DFT results

crystal  symmetry  case  theory  remark  result
delafossite FeAgO2  R-3m  (11-20) surface plane, terminated by FeAgO2 over FeAgO2  r²SCAN+U  -  scalar surface stress ½ Tr f (positive if tensile) 0.8 N/m
ordered Mg0.2Cd0.8Te  R3m  H_i, at the allowed chemical potentials that minimize its formation energy  r²SCAN+rVV10 with HSE06 band edges  -  defect formation energy at the valence band maximum (q = +1) 1.03 eV; defect formation energy at the valence band maximum (q = -1) 2.90 eV
Cu2ZnSiSe2S2  Fmm2  (111) surface, ending in half a plane of Zn over S, from the bulk band edges  DFT (r2SCAN)  -  E_vac − E_VBM 5.37 eV
GdFeO3-type MnBiO3  -  (100) surface plane, terminated by 2 O over Bi  DFT (r2SCAN)  -  μ_loc (topmost Mn atoms) 3.12 Bohr magnetons
GaCd2AgS4  Pmn2_1  (010) surface plane, terminated by S over Ag, from the bulk band edges  DFT (r2SCAN)  -  electron affinity (EA) 4.79 eV
KTP-type KSnO5P  -  Sn_K, 4a (0.13, 0.78, 0.26)  r²SCAN with HSE06 band edges  further charges may be stable  0–0 transition energy for electron capture starting from charge state +2 4.46 eV; reorganisation energy λ for electron capture by a centre of charge +2 1.35 eV; mean phonon energy ħω for electron capture at q = +2 61 meV; lower bound on the Huang–Rhys factor S for electron capture in charge state +2 22.1; classical energy barrier to non-radiative electron capture by the defect in charge state +2 1.80 eV; Eem (radiative e⁻ capture, initial charge +2) 3.11 eV
MoO3  P63/m  Cl on O's site, site 6h at 0.01 0.28 0.25  r²SCAN with HSE06 band edges  further charges may be stable  PL band width W(300 K) for hole capture by the 0 state 0.56 eV
La3Au3Bi4  I-43d  Ba on Au's site, in the growth that favours it most  r²SCAN+rVV10 with HSE06 band edges  -  formation energy for EF in the middle of the band gap 4.79 eV